{"compound": "(2×2)-O_fcc/Ir(111) at θ_O = 0.25", "system": "Zn atom (in C2H5Zn; bonded to C, and to 3 Ir of the surface) of reacted ZnEt2 (split into C2H5Zn (on Ir) and C2H5 (on Ir)), coverage 0.98 per nm²", "method": "r2SCAN+rVV10", "remark": "other products may be lower", "bond length Zn-C [Å]": 1.94, "shortest bond length Zn-Ir (to the surface) [Å]": 2.58, "longest bond length Zn-Ir (to the surface) [Å]": 2.67, "height above the adsorbate-free surface's top heavy atom [Å]": 0.9}